With rev-vdW-DF2, we obtain for the band of the O-H stretch of hydrogen-bonded OH bonded to Si (one mode per cell) at the reacting site after the step O-HfCl3* + tBuOH → O-HfCl2(OtBu)* + HCl (earlier: HfCl4 binds at O-H and loses Cl as HCl) on α-cristobalite SiO2(101) with 4.9 single silanols per nm² (1.6 nm² cell) (remark: not checked against measurements; the product may have lower forms) an infrared intensity (per cell, field normal to the surface) of 240 km/mol.